Simulation summary

Within HSE06+rVV10 on r2SCAN+rVV10 geometries, lone Ru atom on a substrate-free pristine GaS single layer (remark: not checked against measurements; the highest hop lies on one face, not in the crossing) is found to have an E<sub>b</sub> for penetration through the sheet, from the most stable site of 3.50 eV.
A surface O atom (bonded to Si, and to Si of the adsorbate; 0.1 Å above the adsorbate-free surface's top heavy atom) beside the adsorbed product of the step O-H* + Si2Cl6 → O-Si(SiCl3)Cl2* + HCl (SiCl3 = trichlorosilyl) on α-cristobalite SiO<sub>2</sub>(101) surface with 4.9 single silanol groups per nm² (areal coverage of 0.61 per square nanometer) was studied in PBEsol ΔSCF on r2SCAN+rVV10 geometries (remark: its lab check passed, but had no case like this; the product may have lower forms), where its O 1s BE (vs. E<sub>vac</sub> of the adsorbate-free surface, one-point calibration to experiment) equals 538.21 eV and its O 1s core-level shift with respect to the substrate line equals 0.26 eV.
Within RPBE//rev-vdW-DF2, the reaction Si(CH3)(OC(CH3)(CHC(CH3)(O)))* → acac* + SiCH3* on Ir(111) (acac: acetylacetonate) is found to have an activation energy (E<sub>a</sub>) relative to the adsorbed reactant state of 0.59 eV.
Within harmonic transition-state theory on optB88-vdW//rev-vdW-DF2, H atom transfer from adsorbed CH<sub>2</sub>N to the Si-terminated (112) surface of tetragonal WSi<sub>2</sub>, leaving HCN* (remark: the same calculation in rev-vdW-DF2 missed its lab check on barriers; the barrier may be too low, as DFT didn't follow the whole path) is found to have a base-10 logarithm of the forward reaction rate constant in s⁻¹ at 200 °C of 0.3, a base-10 logarithm of the forward reaction rate constant in s⁻¹ at 300 °C of 2.6 and a base-10 logarithm of the forward reaction rate constant in s⁻¹ at 400 °C of 4.2.
Within B2GP-PLYP-D3(BJ)//ωB97X-D3(BJ), the gas-phase dissociation WCpH → WH + Cp (remark: not checked against measurements) is found to have a BDE at 0 K of 4.46 eV.
Within optB86b-vdW on r2SCAN geometries, Mo on W's site in WC (P-6m2) (remark: not checked against measurements) is found to have a solution energy of Mo relative to bulk Mo and bulk W of 0.04 eV.
the surface reaction TiF<sub>4</sub>(ads) + AlI<sub>3</sub>(ads) → AlFI<sub>3</sub>(ads) + TiF<sub>3</sub>(ads) on Al-terminated Al<sub>3</sub>Ti(110) was studied in harmonic transition-state theory on rev-vdW-DF2 (remark: this method missed its lab check on barriers; only an estimate, as no saddle converged; further bonds break past the saddle), where its log10 of the forward reaction rate per site in s⁻¹ at unit coverages and 200 °C equals -12.2, its log10 of the forward reaction rate per site in s⁻¹ at unit coverages and 300 °C equals -7.7, its log10 of the forward reaction rate per site in s⁻¹ at unit coverages and 400 °C equals -4.6 and its common logarithm of the rate constant of the back reaction in s⁻¹ per site, at 300 °C and unit coverages equals 3.8.
gaseous Ir(NO) (name: nitrosyliridium) was studied in binary-encounter-Bethe (BEB) theory on Hartree-Fock orbitals with an ωB97M-V threshold (remark: not checked against measurements; its ionization threshold is unsure; Hartree-Fock's electronic state may differ from DFT's), where its total EI cross section (10 eV) equals 0.407 Å², its total EI cross section (12 eV) equals 1.40 Å², its total EI cross section (15 eV) equals 2.88 Å², its total EI cross section (20 eV) equals 4.77 Å², its total EI cross section (30 eV) equals 7.38 Å² and its total EI cross section (50 eV) equals 9.43 Å².
Within r²SCAN, interfacial H at coincident Rh(111)/w-AlN(000-1) (N-terminated) (most stable site, solute coverage 1 atom per 0.75 nm², 4:3 coincidence cell, 30° rotation, AlN strained -0.1% and -0.1%) (remark: an idealized interface, with no sites tried inside the AlN) is found to have a distance between the hydrogen solute and its closest nitrogen neighbor of 1.06 Å, a Bader charge of the H solute of 0.28 e and a hydrogen solute atomic volume from Voronoi analysis of 8.5 Å3.
Within PBEsol, a substitutional chromium atom (Cr<sub>Rh</sub>) in Rh (#225) (remark: this method missed its lab check) is found to have a diagonal component of the isotropic elastic dipole tensor, P<sub>11</sub> = P<sub>22</sub> = P<sub>33</sub> (positive for lattice expansion) of -3.7 eV.
Within RPBE//rev-vdW-DF2, CH<sub>2</sub>CHCH(CH<sub>2</sub>)O on the (110) surface of molybdenum (remark: the same calculation in rev-vdW-DF2 missed its lab check) is found to have an E<sub>form</sub> (ref. CH<sub>4</sub>(g), H<sub>2</sub>O(g), H<sub>2</sub>(g)) of 4.10 eV.
A Ru atom (in C5H5Ru; bonded to 5 C, and to 4 Pt of the surface) of the adsorbed product of the step RuCp2 → Ru(C5H5)* + C5H5* on adsorbate-free Pt (111) facet (areal coverage of 0.94 per square nanometer) was studied in r2SCAN ΔSCF on r2SCAN+rVV10 geometries (remark: its lab check passed, but had no case like this; the program warned about the relaxation's electronic state; its calibration, in a metal, may not carry over; the product may have lower forms; less sure for a transition metal in a compound), where its Ru 3d5/2 BE (vs. E<sub>F</sub>, one-point calibration to experiment) equals 279.68 eV.
An O atom (bonded to 2 In and 1 Zn; 3.06 Å from the defect) at interstitial H (charge +1; as a hydroxyl; nearest metals In at 2.5 Å, In at 2.6 Å, In at 2.9 Å, In at 3.2 Å and Zn at 3.2 Å) in amorphous In-Zn-O with In:Zn = 1:1 was studied in r²SCAN (remark: such values missed their lab check; a learned potential made the glass; includes a lasting rearrangement of the glass), where its ¹⁷O quadrupole coupling constant (C_Q) equals -2.72 MHz and its asymmetry η<sub>Q</sub> of the quadrupole coupling tensor equals 0.80.
Within rev-vdW-DF2, SiH<sub>3</sub>SiH/t-MoSi<sub>2</sub>(112) (Si-terminated) (remark: this method missed its lab check) is found to have a formation energy with SiH<sub>4</sub>(g) and H<sub>2</sub>(g) as reference states of -0.78 eV.
Within r²SCAN, a Ga atom (bonded to 5 O; 2.74 Å from the defect) at interstitial H (charge -1; as a hydroxyl; nearest metals Zn at 2.3 Å, In at 2.6 Å, Ga at 2.7 Å, In at 2.8 Å and Ga at 2.8 Å) in amorphous multicomponent oxide with In, Ga and Zn cations in a mole ratio of 1:1:4 (remark: not checked against measurements; a learned potential made the glass; it may ionize in a larger cell; metals trap two of the electrons, and in HSE06 such forms are almost never as stable as charge +1; without the cell's charged background, about 0.2 eV higher per unit of positive charge; with the core hole its sign may differ) is found to have an initial-state contribution to the Ga 1s binding energy shift from the average over Ga atoms in the defect-free film of -0.08 eV and a change in the atom's initial-state Ga 1s binding energy on introducing the defect of -0.05 eV.
Within PBEsol + Boltzmann transport with a constant mean free path, PdBi (#194) (at the r2SCAN equilibrium geometry) (remark: the same calculation in r2SCAN missed its lab check) is found to have an apparent carrier concentration from the magnitude of the mean Hall coefficient at 295 K of 5.21 ×10²² cm⁻³ and a Hall mobility at 295 K normalized to a 1 nm mean free path of 1.17 cm²/Vs.
Within B2GP-PLYP-D3(BJ)//ωB97X-D3(BJ), the gas-phase dissociative ionization e⁻ + HONO → NO⁺ + OH + 2 e⁻ (parent molecule: nitrous acid) (remark: this method's mean absolute error is over its lab check's limit) is found to have a 0 K thermochemical threshold energy of 11.25 eV.
SrCd<sub>2</sub>Ge<sub>2</sub> (#139) (at the r2SCAN equilibrium geometry) was studied in r2SCAN+SOC + Boltzmann transport with a constant mean free path (remark: not checked against measurements), where its Δρ<sub>⊥</sub>/ρ<sub>0</sub> (orbital, averaged over three axes, Bλ = 100 T·nm) equals 2.6 %, its Δρ<sub>⊥</sub>/ρ<sub>0</sub> (orbital, averaged over three axes, Bλ = 1000 T·nm) equals 68 %, its longitudinal orbital magnetoresistance Δρ/ρ at Bℓ = 100 T nm, averaged over three axes equals 1.2 % and its longitudinal orbital magnetoresistance Δρ/ρ at Bℓ = 1000 T nm, averaged over three axes equals 16 %.
Within LDA on r2SCAN+rVV10 geometries, La in place of Hf at the 180° domain wall on (100) in polar orthorhombic (Pca21) Hf0.5Zr0.5O2 (with the tetragonal pattern kept and the polar layers in register, cations ordered in planes that alternate along c, charge -1, defect at (0, 0, 0) of the non-polar parent's cell, one defect per 51 Å² of wall) (remark: not checked against measurements; the fixed cell favours places midway through a step; uncorrected for its images' field, which can attract the wall) is found to have an energy of attraction between the defect and the domain wall (negative if they repel) of 0.064 eV.
An O atom (bonded to 1 In, 2 Ga and 1 Zn; 3.12 Å from the defect) at an O vacancy holding one H (charge -1; as H on metal; the missing O was bonded to 1 In, 1 Ga and 1 Zn; nearest metals Zn at 1.6 Å, Ga at 2.1 Å, In at 2.7 Å, In at 3.6 Å and In at 3.7 Å) in amorphous InGaZnO<sub>4</sub> with a low mass density of 5.24 g cm⁻³ was studied in r²SCAN (remark: not checked against measurements; a learned potential made the glass; metals trap two of the electrons, and in HSE06 such forms are almost never as stable as charge +1; includes a lasting rearrangement of the glass; without the cell's charged background, about 0.2 eV higher per unit of positive charge; with the core hole its sign may differ), where its initial-state contribution to the O 1s binding energy shift from the average over O atoms in the defect-free film equals 0.59 eV and its change in the atom's initial-state O 1s binding energy on introducing the defect equals 0.57 eV.
Within r2SCAN+rVV10, an orthorhombic (Pca2_1) Hf<sub>0.5</sub>Zr<sub>0.5</sub>O<sub>2</sub>(001) ferroelectric capacitor with W(110) electrodes at zero bias (8 cation planes thick, ordered alloy, bcc W strained to fit the film, abrupt single-domain model, polarization counted from cubic fluorite, with Ti in place of all the outermost cations at its top interface, polarized away from the top interface) (remark: the same calculation in HSE06 missed its lab check) is found to have an electron barrier height for polarization directed away from the interface of 1.81 eV, a conduction-band offset from the electrode Fermi level (P toward the interface) of 1.97 eV, a hole barrier height for polarization directed away from the interface of 2.84 eV and a p-type SBH (polarization into the interface) of 2.67 eV.
the reaction NH* → H* + N* on Ru(0001) precovered with 5.9 NH per nm² (1.02 nm² cell) was studied in harmonic transition-state theory on r2SCAN+rVV10//rev-vdW-DF2 (remark: the same calculation in rev-vdW-DF2 missed its lab check on clean surfaces' barriers), where its base-10 logarithm of the forward reaction rate constant in s⁻¹ at 200 °C equals 1.9, its base-10 logarithm of the forward reaction rate constant in s⁻¹ at 300 °C equals 3.9, its base-10 logarithm of the forward reaction rate constant in s⁻¹ at 400 °C equals 5.3 and its common logarithm of the rate constant of the back reaction in s⁻¹ per site, at 300 °C and unit coverages equals 1.9.
An interstitial cobalt atom (Co<sub>i</sub>) in GeAsSe (#52) (Δμ<sub>i</sub> = 0 for all elements, relative to the elemental phases) was studied in r2SCAN+rVV10 with HSE06 band edges (remark: a lower state may be missing; not checked against measurements), where its midgap formation energy equals 1.04 eV and its ground-state defect charge for E<sub>F</sub> − E<sub>V</sub> = E<sub>g</sub>/2 equals 1 e.
SiH3(NMe2) adsorbed on bare Ge(100), with buckled dimers (p(2×2)) (molecular adsorption, coverage 0.78 nm⁻²) was studied in rev-vdW-DF2//r2SCAN+rVV10 (remark: the same calculation in r2SCAN+rVV10 missed its lab check), where its ΔE<sub>ads</sub> (negative means binding) equals -1.15 eV.